Calculated properties

According to HISS, Ca₂Co₃Au [R-3m] (+2% (10-10) biaxial strain, out-of-plane dimension fixed) has a magnetic moment per atom of 0.8 μ_B/atom.